{"compound": "near-interface oxygen vacancy in a-Al₂O₃/a-In₃GaZn₂O₈", "system": "2.8 Å from interface 2 in a-In₃GaZn₂O₈, coordinated by 1 Ga, 1 In and 1 Zn", "method": "HISS", "remark": "one site in one model; one charge is only metastable; the glass itself may hold the carrier; includes a wider rearrangement of the stack; not converged with the cell's size; a lower structure may be missing; the same calculation in HSE06 missed its lab check", "Fermi level above the amorphous In₃GaZn₂O₈ VBM at which charge states +2 and +1 have equal formation energy [eV]": 3.76, "Fermi level above the amorphous In₃GaZn₂O₈ VBM at which charge states +2 and 0 have equal formation energy [eV]": 3.24}